Compound; Space group; Case; Method; Result
SrCa3Pt; I4mm, no. 107; -; r2SCAN; net moment 0.00 μB/atom
BaSnO2; C2/c; -; r2SCAN; "density 6.23 g/cm³; energy above competing phases 148 meV/atom; cohesive energy 4.88 eV/atom"
GaAlBiSb; R3m, no. 160; temperature: 300, grain: 50; Boltzmann equation in PET-OMAD (on a structure that the potential relaxed and DFT didn't); "mean lattice thermal conductivity at 300 K by the Boltzmann equation in a learned potential 11.70 W/(m K); lattice thermal conductivity in its best direction at 300 K by the Boltzmann equation in a learned potential 12.60 W/(m K); lattice thermal conductivity in its worst direction at 300 K by the Boltzmann equation in a learned potential 9.90 W/(m K); ratio of the best direction's lattice thermal conductivity to the worst's at 300 K by the Boltzmann equation in a learned potential 1.28; mean lattice thermal conductivity with one isotope of each element at 300 K by the Boltzmann equation in a learned potential 11.80 W/(m K); mean width of the phonons, as a share of their frequency, at 300 K by the Boltzmann equation in a learned potential 0.7 %"
CaMg2NiIn2; Cmcm, no. 63; -; r2SCAN; "density 4.66 g/cm³; energy above competing phases 80 meV/atom; cohesive energy 2.77 eV/atom; states at Fermi level 0.50 per eV per atom"
CsUVO6; Pbcm, no. 57; -; r2SCAN; computed least direct gap 1.84 eV
RuP3; Im-3, no. 204; -; PBEsol; "mean linear thermal expansion at 300 K in the full quasi-harmonic approximation by PBEsol 3.7 10⁻⁶/K; share of the other modes' expansion at 300 K that stiffening modes cancel, by PBEsol 39 %"
ZnPO3I; P21, no. 4; -; r2SCAN+rVV10; energy of formation -1.82 eV/atom
CsSc3Bi2Te2; R-3m, no. 166; -; phonons alone in PBEsol, at 300 K; mean free path of electrons at 300 K 14.0 nm
ScTeI; Pmmn; -; r2SCAN; mean electron mass 0.85 m_e
Na2PdO2; Immm, no. 71; -; r2SCAN; energy of formation -1.24 eV/atom
NiRuBeSi; F-43m; -; r2SCAN; resistivity at 300 K of a square wire 8 nm wide in r2SCAN 34.9 μΩ cm
ZrHg2; I4/mmm, no. 139; -; r2SCAN+rVV10; energy of formation -0.20 eV/atom